First-principles data

Compound & Space group & Theory & Remark & Result \\
\hline
TaTi$_2$HfN$_4$ & P2/m & AM05 & - & mean atomic volume 10 Å3/atom \\
VBiBa$_2$O$_6$ & I4/m & DFT (PBEsol) & - & calculated E$_g$ (direct) 0.902 eV \\
Ga$_3$AlP$_4$ & P-43m & DFT (PBEsol) & without LO-TO splitting & top zone-centre optical mode 430 cm^-1 \\
Ti$_2$SrPbO$_6$ & P4/mmm & LAK & doubtful: it includes the strain energy of another functional's geometry & enthalpy of formation -3.1 eV atom⁻¹ \\